First-principles data

Task: estimate the PBEsol (partly with r2SCAN force constants) + T-matrix and Boltzmann transport result for arsenic substituting for oxygen in β-gallium(III) oxide (space group No. 12) (3-fold O site (2 tetrahedral Ga neighbors), q = +1, without phonon–carrier scattering, n_def = 1e20 cm⁻³, isotropic average) (remark: the same calculation in r2SCAN missed its lab check on dopants that give free carriers; the defect's scattering is probably a little low).
Answer: lattice thermal conductivity at 200 K 18.7 W/(m K), lattice thermal conductivity at 400 K 9.81 W/(m K) and lattice thermal conductivity at 600 K 6.80 W/(m K)

Q: What does PBEsol ΔSCF on r2SCAN geometries give for a tin–zinc defect pair (Sn(Ga)–Zn(Ga)) in InGaZnO4 (IGZO) (space group No. 10) (Ga and Zn ordered in rows, charge 0, atom: O with 3 Zn at 1.99 to 2.05 Å and 1 Sn at 2.07 Å, 2.0 Å from the defect) (remark: such values missed their lab check)?
A: The core-level O 1s binding-energy shift (relative to the same site in the perfect crystal) is 0.13 eV and the core-level O 1s binding-energy shift (relative to the mean over O's sites in the perfect crystal) is 0.23 eV.

Task: estimate the rev-vdW-DF2 result for the reaction Cu(dmap)2* → Cu(dmap)* + dmap* on Al-terminated θ-CuAl2(001) precovered with 15.9 Al per nm² (1.83 nm² cell, dmap: 1-dimethylamino-2-propoxide) (remark: the surface itself rearranges).
Answer: Cu-N distance in the transition state (breaking bond) 2.73 Å, magnitude of the transition state's imaginary frequency (rigid slab) 14 cm-1 and zero-point correction to the forward barrier 0.02 eV

Q: What does RPBE give for diffusion of the interstitial O along the Σ5 (310)[001] symmetric tilt grain boundary in CsCl-type IrAl (remark: not checked against measurements)?
A: The migration barrier (along [001]) is 0.80 eV, the migration barrier (along [1-30]) is 3.32 eV, the migration barrier in the easiest direction minus the bulk's is 0.56 eV and the migration barrier in the easiest direction minus the bulk's, plus the segregation energy is -2.29 eV.

Task: estimate the HSE06 ΔSCF on r2SCAN+rVV10 geometries result for a C atom (bonded to O and 2 C) of intact adsorbed hexafluoroacetylacetone (enol) on clean α-Al2O3(0001) surface (coverage = 0.73/nm2) (remark: not checked against measurements; at best metastable, as a reacted form is lower; a bond of the surface opens).
Answer: core-level C 1s binding-energy shift (relative to C bonded to O and 2 C in gaseous Hhfac, 1.31, 1.36 and 1.52 Å from its heavy neighbours) -1.94 eV

Q: What does HSE06 + one-dimensional multiphonon theory give for a nitrogen vacancy defect in wurtzite gallium nitride (overall spin moment 0 μB when the defect charge is +3, 1 μB when it is +2) (remark: one charge is never the lowest (negative U); from an extrapolated curve; other routes probably dominate; such values missed their lab check badly, and real capture can be far faster)?
A: The direct multiphonon capture cross-section at 300 K (electron capture at charge +3) is 3.1e-21 cm², the direct multiphonon capture cross-section at 150 K (electron capture at charge +3) is 3.9e-23 cm², the direct multiphonon capture cross-section at 450 K (electron capture at charge +3) is 1.2e-19 cm², the direct multiphonon capture coefficient at 300 K (electron capture at charge +3) is 8e-14 cm³/s and the activation energy of the capture cross-section near 300 K (electron capture at charge +3) is 0.22 eV.

Q: What does DFT (r2SCAN) give for a phosphorus–vacancy defect pair (P(Si)–v(O)) in α-quartz silica (charge -1, C1 symmetry, local vibrational mode: the highest of 2, mostly of atoms other than the defect's P, in a phonon gap)?
A: The share of the mode's kinetic energy (on a nearby O, the lower in share of 2 such) is 0.06.

Q: What does HSE06 on r2SCAN geometries give for amorphous Al2O3 with one added Sc atom (charge state q = +2, electron chemical potential at midgap, average over the cells' most stable sites) (remark: not checked against measurements; a learned potential made the glass; an electronic state is unsure; charge or spin leaves the guest in some cells)?
A: The solution energy (against a free Sc atom) is -6.35 eV.